Within r2SCAN, the (110) WGeSi surface (I4mm) (film 11.5 angstroms in thickness) (remark: doubtful: it includes the strain energy of another functional's geometry) is found to have a surface energy σ of 2.14 J/m2.

the (001) Na₃AsS₄ surface (P4̄2₁c) (film 18.0 angstroms in thickness) was studied in HSE06@PBE, where its calculated band gap E_g equals 2.72 eV.